Calculations on a near-interface Si vacancy in SiO₂/Si₀.₇₅Ge₀.₂₅(110) with the Si₀.₇₅Ge₀.₂₅ strained to match Si (in the Si₀.₇₅Ge₀.₂₅, 8.7 Å away from interface 1, site bonded to 3 germanium and 1 silicon atoms) with DFT-HSE06 (remark: one site in one model; this method missed its lab check) yield an A_iso(29Si) of the atom with the highest spin population, q = -3 of -516.9 MHz.
With DFT-HSE06, we obtain for an O vacancy with added 2 H near the interface of SiO2 on Si(001) (model 2) (0.8 Å on the silicon side of interface no. 1) (remark: one site in one model; this method missed its lab check) an A_iso(29Si) of the atom with the highest spin population, q = +1 of -112.5 MHz.
Calculations on interstitial H near the interface of Si3N4 on Si(111) (0.9 Å into the amorphous Si3N4 from interface 1, bonded to 1 N at charge +1, bonded to 1 N at charge -1) with DFT-HSE06 (remark: one site in one model; the H stays a proton, with its electrons on the stack's own atoms; this method missed its lab check) yield an A_iso(29Si) of the atom with the highest spin population, q = 0 of -109.5 MHz.